Simulation summary

Task: estimate the PBE+D3(BJ) result for hexagonal VAlO2Se2 [P-6m2] (at 4 GPa).
Answer: volumetric change -5.484 %

Task: estimate the DFT-PBEsol result for trigonal TaSiCSn [P3m1] (at 15 GPa).
Answer: volumetric change -8.780 %

Q: What does DFT-PBEsol give for tetragonal WZrO5 [I4mm] (at 1.5 GPa)?
A: The volumetric change is -1.157 %.

Q: What does DFT-PBE give for trigonal NbVN2 [P3m1] (at 6 GPa)?
A: The volumetric change is -2.569 %.

Task: estimate the DFT-PBE result for trigonal ReMo [P3m1] (at 16 GPa).
Answer: volumetric change -4.970 %

Q: What does DFT-PBEsol give for trigonal Al4In2NSb5 [P3m1] (at 4.5 GPa)?
A: The volumetric change is -7.321 %.

Q: What does DFT-PBEsol give for CaCNSb [R3m] (at 0.5 GPa)?
A: The volumetric change is -1.898 %.

Q: What does rev-vdW-DF2 give for trigonal MoWS2Te2 [P3m1] (at 2 GPa)?
A: The volumetric change is -3.962 %.

Q: What does DFT-PBE give for tetragonal Ti3BaO6 [P4/mmm] (at 6 GPa)?
A: The volumetric change is -3.263 %.

Task: estimate the DFT (LDA) result for CdSiAs2 [P3m1] (at 2 GPa).
Answer: volumetric change -3.036 %

Q: What does DFT-PBE give for WMoCo6 [P-6m2] (at 5 GPa)?
A: The volumetric change is -1.765 %.

Q: What does DFT-PBEsol give for tetragonal Al12AgNiRh2 [I4/mmm] (at 8 GPa)?
A: The volumetric change is -5.970 %.

Task: estimate the DFT-PBE result for tetragonal Ga2YLaO6 [P4/mmm] (at 3 GPa).
Answer: volumetric change -1.603 %

Q: What does DFT-PBE give for TaVN2 [P-6] (at 4.5 GPa)?
A: The volumetric change is -1.525 %.

Task: estimate the PBE+D3(BJ) result for PbCdSSe [P-6m2] (at 3 GPa).
Answer: volumetric change -9.468 %

Task: estimate the DFT-PBE result for tetragonal SnGaCo2 [P4/mmm] (at 6 GPa).
Answer: volumetric change -3.755 %

Task: estimate the DFT-PBEsol result for nickeline (NiAs) [P63/mmc] (at 5 GPa).
Answer: volumetric change -3.012 %

Task: estimate the DFT-PBEsol result for tetragonal PbTiBa2O6 [P4/mmm] (at 16 GPa).
Answer: volumetric change -8.606 %

Task: estimate the DFT-PBE result for Ni2AsSb [P-6m2] (at 4 GPa).
Answer: volumetric change -3.034 %

Task: estimate the DFT-PBEsol result for Ba2TiZrO6 [P4/mmm] (at 3 GPa).
Answer: volumetric change -1.699 %

Q: What does DFT-PBEsol give for tetragonal PbZrS [P4/nmm] (at 1 GPa)?
A: The volumetric change is -1.046 %.

Q: What does DFT-PBE give for rhombohedral BVSi2 [R3m] (at 2 GPa)?
A: The volumetric change is -1.429 %.

Q: What does DFT-PBEsol give for hexagonal W3CsO9 [P6/mmm] (at 2.5 GPa)?
A: The volumetric change is -1.308 %.

Q: What does DFT-PBEsol give for tetragonal Ta2NaKS6 [P4/mmm] (at 4 GPa)?
A: The volumetric change is -3.989 %.

Task: estimate the DFT-PBEsol result for L11 CuNi (at 2 GPa).
Answer: volumetric change -1.103 %

Task: estimate the DFT-PBEsol result for Zn2SSe [P3m1] (at 2 GPa).
Answer: volumetric change -2.615 %

Q: What does rVV10 give for tetragonal MgSn2Cd3O6 [P4mm] (at 1.5 GPa)?
A: The volumetric change is -4.972 %.

Task: estimate the DFT-PBE result for hexagonal Cu2Nb [P6422] (at 1.5 GPa).
Answer: volumetric change -0.707 %

Q: What does DFT-r2SCAN give for tetragonal Al7NiPt2Ru4 [P4mm] (at 2 GPa)?
A: The volumetric change is -0.925 %.

Q: What does DFT-PBEsol give for rhombohedral Ni2PdCo2 [R-3m] (at 20 GPa)?
A: The volumetric change is -7.258 %.

Q: What does DFT-PBEsol give for rhombohedral HgCdSTe [R3m] (at 1.5 GPa)?
A: The volumetric change is -2.907 %.

Q: What does DFT-r2SCAN give for trigonal SnGePb4 [P3m1] (at 0.5 GPa)?
A: The volumetric change is -1.403 %.